orthorhombic AsSSc (Pnma) by r2SCAN+rVV10 → volumetric mass density 4.67 g cm⁻³, E_compound − E_competing phases 24 meV atom⁻¹, atomization energy per atom 5.01 eV/atom, N(E_F) 0.01 per eV per atom
Ca2Rh12Sb7 (P-6) by r2SCAN, from the Fermi surface → average Drude plasma frequency 1.78 eV
tetragonal As2Sc2Ti (P4/nmm), (001) facet by r2SCAN → workfunction 4.1 eV
tetragonal As2SSr4 (I-42d) by HSE06 → calculated minimum direct band gap 2.13 eV, bandgap calculated with spin–orbit coupling (SOC) 2.05 eV, volumetric mass density 4.31 g cm⁻³, E_compound − E_competing phases 11 meV atom⁻¹
Cd32Be7AuTe40 (I-4) by r2SCAN+rVV10 (remark: the magnetic order is undecided) → total magnetic moment per atom 0.0 Bohr magnetons per atom
Ca2Eu2In2N (I41/amd) by r2SCAN (remark: the magnetic order is undecided) → total magnetic moment per atom 0.0 Bohr magnetons per atom
orthorhombic BCaGaO4 (Ccc2), gap: HSE06, wavelength: 589, thickness: 500 by r2SCAN with independent particles and HSE06's gap, where absorption reaches 1 per μm (remark: by direct transitions alone, 0.21 eV above the indirect gap) → optical absorption edge taken at α = 1 μm⁻¹ 6.05 eV
triclinic AuPd16Se31 (P1) by r2SCAN → volumetric mass density 7.25 g cm⁻³, E_compound − E_competing phases 31 meV atom⁻¹, atomization energy per atom 3.36 eV/atom, N(E_F) 0.21 per eV per atom